Simulation summary

adsorbed CH₂N on the aluminum-terminated (001) surface of θ-phase CuAl₂ precovered by 8.2 nitrogen atoms per square nanometer, periodic surface cell of 1.46 square nanometres by RPBE//rev-vdW-DF2 (remark: the same calculation in rev-vdW-DF2 missed its lab check on clean surfaces; the surface itself rearranges; the layer rearranges into a higher form than its reference, and a lower one may exist; the search may have missed a lower arrangement of the layer; may include a further rebuilding of the surface) -> formation energy relative to CH₄(g), NH₃(g) and H₂(g) 0.97 eV, adsorption energy penalty vs. the clean surface (positive = weaker binding) -0.17 eV
one F atom replacing one O atom in a-InGaZnO₄ cooled at a rate of 3 K ps⁻¹, on the oxygen site formerly bound to zinc at 2.02 and 2.10 Å and to indium at 2.07 and 2.12 Å, Fermi energy at the conduction band edge, with respect to ½F₂ and ½O₂ by DD-PBE0 (remark: a learned potential made the glass; not checked against measurements; one site in one model) -> E_form, charge state +1 -0.57 eV
CHCHCHCHCH adsorbed on Ru(0001) by RPBE//rev-vdW-DF2 (remark: the same calculation in rev-vdW-DF2 missed its lab check) -> E_form using CH₄ gas and H₂ gas as references 5.54 eV
NH₂ on Mo(110) with 12.5 preadsorbed NH per nm², periodic surface cell of 1.12 square nanometres by RPBE//rev-vdW-DF2 (remark: the same calculation in rev-vdW-DF2 missed its lab check on clean surfaces) -> E_form using NH₃ gas and H₂ gas as references 0.07 eV, adsorption energy penalty vs. the clean surface (positive = weaker binding) 0.80 eV
IrF₂(ads) on IrSi(011) (b < a < c setting) with outermost Si layer by r2SCAN+rVV10//rev-vdW-DF2 (remark: the same calculation in rev-vdW-DF2 missed its lab check; some starts fell apart, so it may be short-lived) -> formation energy E_f with respect to solid iridium and gaseous HF and H₂ 0.84 eV
chlorine interstitial defect in a-In-Zn-O, In/Zn = 1/1, at a site where it rests at charge -1 as a chloride ion, with Cl bonded to Zn at 2.33 Å, Zn at 2.48 Å, Zn at 2.48 Å, In at 2.90 Å, Fermi level at the conduction band minimum, against ½Cl2 by HISS (remark: a learned potential made the glass; not checked against measurements; one site in one model; includes a lasting rearrangement of the glass) -> E_form, charge state -1 -0.82 eV
CH₃C(ads) on TaSi₂(101̄2) with Si termination by rev-vdW-DF2 (remark: this method missed its lab check) -> E_form using CH₄ gas and H₂ gas as references 1.31 eV
cyclo[C(CH2CH3)(SiH)CHCHCHCH] adsorbed on Ni/Si-terminated NiSi(111) by rev-vdW-DF2 (remark: this method missed its lab check; the surface itself rearranges) -> formation energy relative to CH₄(g), SiH₄(g) and H₂(g) 5.14 eV
O vacancy near the interface of SiO2 on Si(001) under 1.5% biaxial tension, depth 2.7 Å in a-SiO₂ from interface 1, site with 2 Si bonds, Fermi level at the Si valence-band maximum, referenced to O₂ molecules by HISS (remark: one site in one model; not checked against measurements) -> E_form(q = +1) 8.99 eV, E_form(q = 0) 5.98 eV
single Cl-for-O substitution in an amorphous oxide with cation composition In:Ga:Zn = 1:1:2, at an O site originally bonded to In at 2.04 Å, Zn at 2.07 Å, Zn at 2.10 Å, In at 2.17 Å, Fermi level at the conduction band minimum, against ½Cl2 and ½O2 by HISS (remark: a learned potential made the glass; not checked against measurements; one site in one model; includes a lasting rearrangement of the glass) -> E_form, charge state +1 1.20 eV, E_form, charge state -1 1.40 eV
F on O's site in amorphous In-Ga-Zn oxide (In:Ga:Zn = 4:1:1), mean over sites, Fermi level at the conduction band minimum, against ½F2 and ½O2 by r2SCAN (remark: a learned potential made the glass; not checked against measurements; some sites trap no further electrons) -> E_form, charge state +1 -1.52 eV
(O₂)_i in amorphous In–Ga–Zn–O (In:Ga:Zn = 1:3:6), located by a void, where at net charge 0 it sits as triplet molecular O₂, one end forming a 2.43 Å Zn–O bond and the other O free of metal bonds, electron chemical potential at the CBM, referred to gaseous O₂ by r2SCAN (remark: a learned potential made the glass; not checked against measurements, and a related check on crystals missed; without dispersion; one site in one model) -> E_form, charge state 0 0.50 eV, E_form, charge state -1 -0.14 eV, E_form, charge state -2 -0.18 eV